Simulation summary

| formula | symmetry | case | method | HSE06 adsorption energy of CO [eV] |
|---|---|---|---|---|
| Li2PaI6 | No. 163 | (10-10) surface plane, slab: large | the study of adsorption in HSE06 (starting from r2SCAN+rVV10's structures) | -0.17 |
| NiCoCrNbO6 | R-3 | (0001) surface, slab: large | the study of adsorption in HSE06 (starting from r2SCAN+rVV10's structures) | -0.81 |